Calculated properties

hafnium tantalum nitride (HfTa5N6) (P-6m2) / HISS / volume per atom 10.5 Å³/atom
D019 Mn3Ge / DFT-r2SCAN / volume per atom 14.1 Å³/atom
Zr2VFe3 (R-3m) / MACE-MPA-0 (machine-learned potential) / formation energy -0.27 eV/atom
NiO2F (C2221) / DFT-PBEsol / minimum optical phonon frequency ω_min at the Γ point (imaginary modes negative) 123.0 1/cm
yttrium aluminum nitride (Y4Al3N7) (R3m) / PET-OMat-S (machine-learned potential) (remark: without LO-TO splitting) / highest Γ-point phonon frequency 634 1/cm
Al4NAs3 (Amm2), ε_biax = +3% in the (010) plane / DFT-r2SCAN / unit-cell parameter a 3.897 Å / cell parameter along the b axis 7.488 Å / cell parameter along the c axis 10.98 Å / volumetric mass density 3.593 g/cm^3 / average nearest-neighbor distance 2.209 Å / minimum distance from As to its nearest neighbors 2.366 Å
CTiV (P-3m1), m/n superlattice, m = 2, n = 2 / DFT-r2SCAN / volume per atom 11.9 Å³/atom
niobium titanium germanide (NbTiGe) (I4/mmm) / DFT-r2SCAN / product of resistivity and electron mean free path along the c direction 33.28 10⁻¹⁶ Ω m²
CsRb5Au4I2 (C2) / DFT-HSE06 / volumetric mass density 4.533 g/cm^3 / average nearest-neighbor distance 3.610 Å / unit-cell parameter a 8.956 Å / cell parameter along the b axis 15.53 Å / cell parameter along the c axis 8.954 Å / conventional unit cell angle β 109.5 °
AuAgCl6 (R-3), -1.5% biaxial strain in the (0001) plane / DFT-HSE06 / minimum optical phonon frequency ω_min at the Γ point (imaginary modes negative) 57.45 1/cm
InGeTe (R-3m), same cell size and shape as InSnTe / vdW-DF2 / electronic DOS in a window of about ±0.2 eV centered on the Fermi energy 0.161 states/eV per atom
SrAl2 intermetallic (I4_1/amd) / vdW-DF-C09 / volume per atom 26.9 Å³/atom
Heusler GaMnRu2 (Fm-3m) / DFT-r2SCAN (remark: not the ground state; without LO-TO splitting) / highest Γ-point phonon frequency 255 1/cm
Si2Sn (P4/nmm) / SCAN+rVV10 / formation energy 0.34 eV/atom
NbTiMo4 intermetallic (Cmmm) / DFT-PBEsol / minimum optical phonon frequency ω_min at the Γ point (imaginary modes negative) 191.5 1/cm
MgAuAgIn intermetallic (F-43m) / MS-B86bl / volume per atom 18.6 Å³/atom